HSE06+D3 predicts that a 2D sheet of MgI2 (P3m1, #156) (N = 4 layers) has a theoretical band gap Eg of 4.50 eV.